Calculated properties

1. t-phase ZrO2 (P42/nmc) with 12.5% La (cation-site basis) and 3.12% compensating O vacancies (O-site basis), unstressed, disorder represented by a single Zr28La4O62 quasirandom cell: LDA (remark: not checked against measurements) shortest cell edge in the pseudocubic setting 5.103 Å, intermediate edge length of the pseudocubic cell 5.108 Å, maximum pseudocubic lattice parameter 5.139 Å
2. monoclinic HfO2 (P21/c) with 6.25% of its metal sites occupied by Si and 3.12% of its O sites empty, the vacancies being uncompensated, unstressed, disorder represented by a single Hf30Si2O62 quasirandom cell: r²SCAN (remark: not checked against measurements) shortest cell edge in the pseudocubic setting 5.108 Å, intermediate edge length of the pseudocubic cell 5.129 Å, maximum pseudocubic lattice parameter 5.322 Å
3. tetragonal (P42/nmc) ZrO2 co-doped with 3.12 at.% Y and 3.12 at.% V (cation basis), unstressed, disorder represented by a single Zr30YVO64 quasirandom cell: PBEsol (remark: not checked against measurements) shortest cell edge in the pseudocubic setting 5.075 Å, intermediate edge length of the pseudocubic cell 5.082 Å, maximum pseudocubic lattice parameter 5.174 Å
4. tetragonal (P42/nmc) ZrO2 with Al on 6.25% of the cation sites, Sc on 6.25% of the cation sites and compensating vacancies on 3.12% of the O sites, stress-free, one quasi-random Zr28Al2Sc2O62 cell: HSE06 (remark: not checked against measurements; the tetragonal cell is distorted, and is tetragonal only on average) shortest cell edge in the pseudocubic setting 5.070 Å, intermediate edge length of the pseudocubic cell 5.078 Å, maximum pseudocubic lattice parameter 5.165 Å
5. tetragonal (P42/nmc) ZrO2 doped with Nb on 12.5% of the cation sites and charge-compensating vacancies on 3.12% of the cation sites, unstressed, disorder represented by a single Zr27Nb4O64 quasirandom cell: LDA (remark: not checked against measurements) shortest cell edge in the pseudocubic setting 5.015 Å, intermediate edge length of the pseudocubic cell 5.022 Å, maximum pseudocubic lattice parameter 5.130 Å
6. P21/c-HfO2, coherent with the (101) plane of the polar phase at +1% biaxial strain, in its own most stable orientation: r²SCAN (remark: not checked against measurements; the monoclinic phase is strongly distorted) shortest cell edge in the pseudocubic setting 5.080 Å, intermediate edge length of the pseudocubic cell 5.134 Å, maximum pseudocubic lattice parameter 5.555 Å
7. tetragonal (P42/nmc) HfO2 co-doped with 6.25 at.% Ba and 6.25 at.% Mo (cation basis), unstressed, disorder represented by a single Hf28Ba2Mo2O64 quasirandom cell: r²SCAN+rVV10 (remark: not checked against measurements; the tetragonal cell is distorted, and is tetragonal only on average) shortest cell edge in the pseudocubic setting 5.114 Å, intermediate edge length of the pseudocubic cell 5.143 Å, maximum pseudocubic lattice parameter 5.208 Å
8. O-deficient t-HfO2 (P42/nmc) with 1.56% of O sites vacant and uncompensated, epitaxially matched to polar-phase (001) at 0% in-plane biaxial strain, oriented to minimize its own energy, Hf32O63 cell: r²SCAN+rVV10 (remark: not checked against measurements) shortest cell edge in the pseudocubic setting 5.017 Å, intermediate edge length of the pseudocubic cell 5.042 Å, maximum pseudocubic lattice parameter 5.230 Å
9. co-substituted antipolar Pbca-Hf0.5Zr0.5O2 with Ta at a cation fraction of 3.12% and N at an anion fraction of 1.56%, unstressed, disorder represented by a single Zr16Hf15TaO63N quasirandom cell: LDA (remark: not checked against measurements) shortest cell edge in the pseudocubic setting 4.965 Å, intermediate edge length of the pseudocubic cell 5.015 Å, maximum pseudocubic lattice parameter 5.190 Å
10. antipolar Pbca phase of ZrO2 with Sc substituted on 6.25% of the cation sites and 1.56% of the O sites vacant for charge compensation, polar-phase (111) in-plane lattice, ε∥ = -2%, this phase in its lowest-energy epitaxial orientation, single quasirandom Zr30Sc2O63 supercell: LDA (remark: not checked against measurements) shortest cell edge in the pseudocubic setting 4.960 Å, intermediate edge length of the pseudocubic cell 5.007 Å, maximum pseudocubic lattice parameter 5.159 Å
11. antipolar Pbca phase of HfO2 with Ba substituted on 3.12% of the cation sites and 1.56% of the O sites vacant for charge compensation, polar-phase (111) in-plane lattice, ε∥ = -2%, this phase in its lowest-energy epitaxial orientation, single quasirandom Hf31BaO63 supercell: LDA (remark: not checked against measurements) shortest cell edge in the pseudocubic setting 4.925 Å, intermediate edge length of the pseudocubic cell 5.000 Å, maximum pseudocubic lattice parameter 5.159 Å
12. monoclinic (P21/c) Hf0.5Zr0.5O2 with Ga on 6.25% of the cation sites, Sc on 6.25% of the cation sites and compensating vacancies on 3.12% of the O sites, stress-free, one quasi-random Hf14Zr14Ga2Sc2O62 cell: r²SCAN+rVV10 (remark: not checked against measurements) shortest cell edge in the pseudocubic setting 5.095 Å, intermediate edge length of the pseudocubic cell 5.175 Å, maximum pseudocubic lattice parameter 5.264 Å
13. antipolar Pbca-Hf0.5Zr0.5O2 with 6.25% of the host cations replaced by cerium, polar-phase (111) in-plane lattice, ε∥ = -2%, this phase in its lowest-energy epitaxial orientation, single quasirandom Hf15Zr15Ce2O64 supercell: r²SCAN+rVV10 (remark: not checked against measurements) shortest cell edge in the pseudocubic setting 5.014 Å, intermediate edge length of the pseudocubic cell 5.053 Å, maximum pseudocubic lattice parameter 5.218 Å
14. antipolar orthorhombic (Pbca) ZrO2 with Cd on 6.25% of the cation sites and compensating vacancies on 3.12% of the O sites, stress-free, one quasi-random Zr30Cd2O62 cell: PBEsol (remark: not checked against measurements) shortest cell edge in the pseudocubic setting 5.017 Å, intermediate edge length of the pseudocubic cell 5.108 Å, maximum pseudocubic lattice parameter 5.257 Å
15. cerium-doped ZrO2, monoclinic P21/c polymorph, 6.25% cation-site doping, polar-phase (001) in-plane lattice, ε∥ = +1%, this phase in its lowest-energy epitaxial orientation, single quasirandom Zr30Ce2O64 supercell: PBEsol (remark: not checked against measurements) shortest cell edge in the pseudocubic setting 5.128 Å, intermediate edge length of the pseudocubic cell 5.267 Å, maximum pseudocubic lattice parameter 5.326 Å
16. Y,F-codoped t-HfO2 (P42/nmc) with 6.25% Y on the cation sublattice and 3.12% F on the anion sublattice, unstressed, disorder represented by a single Hf30Y2O62F2 quasirandom cell: r²SCAN+rVV10 (remark: not checked against measurements; the tetragonal cell is distorted, and is tetragonal only on average) shortest cell edge in the pseudocubic setting 5.086 Å, intermediate edge length of the pseudocubic cell 5.087 Å, maximum pseudocubic lattice parameter 5.186 Å
17. baddeleyite-type (P21/c) Hf0.5Zr0.5O2 with 12.5% Nb substitution and 3.12% charge-compensating vacancies, both as a share of cation sites, unstressed, disorder represented by a single Zr14Hf13Nb4O64 quasirandom cell: HSE06 (remark: not checked against measurements) shortest cell edge in the pseudocubic setting 5.120 Å, intermediate edge length of the pseudocubic cell 5.174 Å, maximum pseudocubic lattice parameter 5.293 Å
18. tetragonal P42/nmc phase of HfO2 with Gd (6.25% of cation sites) and Ce (3.12% of cation sites), charge-balanced by vacancies on 1.56% of the O sublattice, unstressed, disorder represented by a single Hf29Gd2CeO63 quasirandom cell: PBEsol (remark: not checked against measurements) shortest cell edge in the pseudocubic setting 5.088 Å, intermediate edge length of the pseudocubic cell 5.105 Å, maximum pseudocubic lattice parameter 5.157 Å
19. tetragonal P42/nmc Hf0.5Zr0.5O2, polar-phase (101) in-plane lattice, ε∥ = +3%, this phase in its lowest-energy epitaxial orientation, single quasirandom Hf16Zr16O64 supercell: PBEsol (remark: not checked against measurements; the tetragonal cell is distorted, and is tetragonal only on average) shortest cell edge in the pseudocubic setting 5.046 Å, intermediate edge length of the pseudocubic cell 5.185 Å, maximum pseudocubic lattice parameter 5.194 Å
20. tin-doped ZrO2, monoclinic P21/c polymorph, 3.12% cation-site doping, unstressed, disorder represented by a single Zr31SnO64 quasirandom cell: r²SCAN (remark: not checked against measurements) shortest cell edge in the pseudocubic setting 5.153 Å, intermediate edge length of the pseudocubic cell 5.218 Å, maximum pseudocubic lattice parameter 5.336 Å
21. Sr-substituted m-phase ZrO2 (P21/c) with a Sr cation fraction of 9.38% and a compensating O-vacancy fraction of 4.69%, unstressed, disorder represented by a single Zr29Sr3O61 quasirandom cell: r²SCAN+rVV10 (remark: not checked against measurements) shortest cell edge in the pseudocubic setting 5.194 Å, intermediate edge length of the pseudocubic cell 5.224 Å, maximum pseudocubic lattice parameter 5.357 Å
22. antipolar Pbca-ZrO2 with 3.12% of the host cations replaced by carbon, unstressed, disorder represented by a single Zr31CO64 quasirandom cell: r²SCAN (remark: not checked against measurements) shortest cell edge in the pseudocubic setting 5.055 Å, intermediate edge length of the pseudocubic cell 5.103 Å, maximum pseudocubic lattice parameter 5.267 Å
23. antipolar Pbca phase of Hf0.5Zr0.5O2 with Gd substituted on 6.25% of the cation sites and 1.56% of the O sites vacant for charge compensation, polar-phase (111) in-plane lattice, ε∥ = -3%, this phase in its lowest-energy epitaxial orientation, single quasirandom Hf15Zr15Gd2O63 supercell: LDA (remark: not checked against measurements) shortest cell edge in the pseudocubic setting 4.936 Å, intermediate edge length of the pseudocubic cell 4.991 Å, maximum pseudocubic lattice parameter 5.152 Å
24. tetragonal (P42/nmc) HfO2 with Fe on 12.5% of the cation sites and compensating vacancies on 3.12% of the O sites, stress-free, one quasi-random Hf28Fe4O62 cell: LDA (remark: not checked against measurements; the tetragonal cell is distorted, and is tetragonal only on average) shortest cell edge in the pseudocubic setting 4.994 Å, intermediate edge length of the pseudocubic cell 5.029 Å, maximum pseudocubic lattice parameter 5.063 Å